Simulation summary

[transition-state theory on r2SCAN+rVV10] pristine Ru(0001), reaction [C5H14NSi]* + NiCp2 → C5H5* + [C5H14NSi]Ni(C5H5)* (NiCp2 = bis(cyclopentadienyl)nickel) at a full inhibitor layer of (dimethylamino)trimethylsilane (bound by SiMe3(NMe2) → SiC5H14N* + ½ H2; 1.9 per nm²), 1.57 nm² periodic slab, gas held at 10 Pa (remark: not checked against measurements; from a constrained structure, not a true saddle; with estimated vibrations): log10 of the pre-exponential factor for the reaction from the adsorbed state in s⁻¹ at 250 °C = 10.2, log k (base 10, k in s⁻¹) for the surface reaction from the adsorbed state at 250 °C = -19.2
[optB88-vdW//r2SCAN+rVV10] bare TiN(100), reaction [C8H17S]* + Ru(tmm)(CO)3 → [C8H17S]Ru(tmm)(CO)2* + CO (Ru(tmm)(CO)3 = tricarbonyl(trimethylenemethane)ruthenium) at a full inhibitor layer of 1-octanethiol (bound by OctSH → C8H17S* + ½ H2; 5.6 per nm²), less one molecule per cell,, 1.78 nm² cell (remark: not checked against measurements; from a constrained structure, not a true saddle; the reference layer relaxed to a lower form): ETS relative to the separated reactants = 2.80 eV
[optB88-vdW//r2SCAN+rVV10] pristine W(110), reaction [C4H9S]* + SiH2(NEt2)2 → NEt2* + [C4H9S]SiH2(NEt2) (SiH2(NEt2)2 = bis(diethylamino)silane) at a full inhibitor layer of butanethiol (bound by BuSH → C4H9S* + ½ H2; 6.1 per nm²), less one molecule per cell,, A = 1.48 nm² per cell (remark: not checked against measurements; from a constrained structure, not a true saddle; the reference layer relaxed to a lower form): ETS relative to the separated reactants = 3.77 eV, activation energy from the adsorbed state = 4.63 eV
[r2SCAN+rVV10] amorphous HfO2 with 6.7 F per nm², bis(cyclopentadienyl)ruthenium adsorbed, 1.19 nm² cell (remark: one patch of a glass that a learned potential made; the slab has a lower form): Δμ per cell on adsorption (positive for positive end outward) = 0.62 e Å, zero-point vibrational energy correction to E_ads = 0.04 eV, ΔS_ads (harmonic, 250 °C, 1 bar) = -168 J/(mol K)
[r2SCAN+rVV10] disordered RuO2 layer on Ru(0001), with 3.8 OH per nm² (a model of ruthenium's native oxide), carrying the product of O-H* + MoF6 → O-MoF5* + HF, H2 adsorbed, A = 1.57 nm² per cell (remark: one patch of a glass that a learned potential made; the precursor's own reaction is doubtful): d(H_ads–Ru_surf), shortest = 2.54 angstrom, q_Bader of the adsorbed molecule = 0.03 e
[rev-vdW-DF2//r2SCAN+rVV10] pristine Cu(110), reaction MoCl5 → MoCl4* + Cl*, A = 1.08 nm² per cell (remark: not checked against measurements): reaction energy before product desorption, relative to the separated reactants, with the surface annealed = -4.45 eV
[transition-state theory on ωB97M-V//r2SCAN+rVV10] α-cristobalite SiO2(101) with 4.9 NH2 per nm², reaction N-H* + HfCp(NMe2)3 → N-Hf(NMe2)3* + CpH (HfCp(NMe2)3 = (cyclopentadienyl)tris(dimethylamido)hafnium), 1.63 nm² cell, gas at 10 Pa (remark: r2SCAN+rVV10 missed its lab check on sticking probabilities; a higher saddle may lie on the way; a lower path may exist; the slab has a lower form; the surface is metastable, as it has a lower form; with estimated vibrations): log10 of the net rate per site in s⁻¹ at 150 °C, for this reaction in the absence of competing ones = -15.4, log10 of the net rate per site in s⁻¹ at 250 °C, for this reaction in the absence of competing ones = -13.3, log10 of the net rate per site in s⁻¹ at 350 °C, for this reaction in the absence of competing ones = -11.8, log10 of the net rate per site in s⁻¹ at 450 °C, for this reaction in the absence of competing ones = -10.7
[transition-state theory on r2SCAN+rVV10] amorphous Si3N4 with 4.3 NH2 and 4.3 NH per nm², carrying the product of N-H* + Ru(cymene)(chd) → N-Ru(cymene)(chd·H)*, reaction Ru(cymene)(chd·H)* + H2 → RuH(cymene)(chd·H)* + H* (with that H on an atom that held the fragment), 1.16 nm² periodic slab, gas held at 10 Pa (remark: not checked against measurements; a lower path may exist; its edge-sharing tetrahedra may be unusually reactive; one patch of a glass that a learned potential made; the product can fall back, so it assumes a further step that takes 1 s; the reference surface relaxed to a lower form; the slab has a lower form; the surface rearranged as it relaxed; with estimated vibrations): log10 of the net rate per site in s⁻¹ at 150 °C, for this reaction in the absence of competing ones = -14.0, log10 of the net rate per site in s⁻¹ at 250 °C, for this reaction in the absence of competing ones = -13.5, log10 of the net rate per site in s⁻¹ at 350 °C, for this reaction in the absence of competing ones = -13.2, log10 of the net rate per site in s⁻¹ at 450 °C, for this reaction in the absence of competing ones = -13.0